When tetragonal (P42/nmc) Hf0.5Zr0.5O2 with Sc on 6.25% of the cation sites and Ta on 6.25% of the cation sites (stress-free, one quasi-random Hf14Zr14Sc2Ta2O64 cell) is calculated with r2SCAN+rVV10 (remark: not checked against measurements), the shortest pseudocubic lattice parameter is 5.056 Å, the median of the three pseudocubic lattice parameters is 5.060 Å and the longest pseudocubic lattice parameter is 5.187 Å.
When the reaction C2H4* → CH2CH* + H* on Ru(0001) is calculated with harmonic transition-state theory on r2SCAN+rVV10//rev-vdW-DF2 (remark: the same calculation in rev-vdW-DF2 missed its lab check on barriers), the log10 of the forward rate constant in s⁻¹ at 200 °C is 11.3, the log10 of the forward rate constant in s⁻¹ at 300 °C is 11.6, the log10 of the forward rate constant in s⁻¹ at 400 °C is 11.9, the log10(k_rev/s⁻¹) at 300 °C, per site at unit coverages is 7.6 and the log10 of the reaction probability per gas-surface collision at 300 °C is 0.0.